{"formula": "tetragonal Ba2Pd4BiAs3", "sg": "I4mm, #107", "case": "copper-for-palladium substitution, 25% Cu doping", "xc": "AM05", "average DOS within approximately ±0.4 eV of the Fermi level [states/eV per atom]": 0.370}
{"formula": "orthorhombic SnO", "sg": "Pmn2_1, #31", "case": "ultrathin sheet, layer count 1", "xc": "rev-vdW-DF2", "energy of cleavage [J/m²]": 0.3}